## Sn3GeSe4 (P2/c), (110) surface, 10.5 Å film
WC results
valence band maximum below the vacuum level: 4.1 eV

## ordered SnS$_{0.5}$Se$_{0.5}$ (Pmc2$_1$), ultrathin sheet, 4-layer
HSE06@PBE results
remark: doubtful
valence band maximum below the vacuum level: 4.6 eV

## In$_4$AlN$_3$P$_2$(11-20) surface (R3m), t$_{film}$ = 3.7 Å
HSE06 results
valence band maximum below the vacuum level: 5.8 eV

## ordered ReS0.5Se0.5Te (P-1), free-standing 2D crystal, 2L
optB88-vdW results
valence band maximum below the vacuum level: 5.1 eV

## PbSnS$_2$(10-10) surface (P-3m1), t$_{film}$ = 8.3 Å
HISS results
remark: doubtful: the cells may differ in a second way, such as a distortion that only some of them made, so their differences needn't come from the stated change
valence band maximum below the vacuum level: 4.7 eV

## BaLaCuS3 (P21/m), (010) surface, 8.1 Å film
AM05 results
valence band maximum below the vacuum level: 3.9 eV

## Cs2BaSn2S4 (C2/m), (010) surface, 6.2 Å film
r2SCAN results
valence band maximum below the vacuum level: 4.4 eV

## Hg2Zn3S4Se (Cm), (010) surface, 5.9 Å film
HISS results
valence band maximum below the vacuum level: 6.7 eV

## ordered Mg$_{0.5}$Cd$_{0.5}$S$_{0.75}$Te$_{0.25}$(11-20) surface (P3m1), t$_{film}$ = 6.3 Å
LDA results
valence band maximum below the vacuum level: 5.7 eV

## MgBeZnTe$_3$(11-20) surface (P3m1), t$_{film}$ = 10.6 Å
MS0 results
valence band maximum below the vacuum level: 5.6 eV

## YScO3 (Pnma), (001) surface, 8.1 Å film
TM results
valence band maximum below the vacuum level: 5.9 eV

## MgCN$_2$(10-10) surface (R-3m), t$_{film}$ = 7.5 Å
HISS results
valence band maximum below the vacuum level: 4.8 eV